Computed values

Task: estimate the r2SCAN+rVV10 result for ordered Hf0.5Zr0.5Cl4 (P2, monoclinic) (remark: doubtful: it includes the strain energy of another functional's geometry).
Answer: excess enthalpy over a mechanical mixture of P2/c HfCl4 and P2/c ZrCl4 -0.129 meV atom⁻¹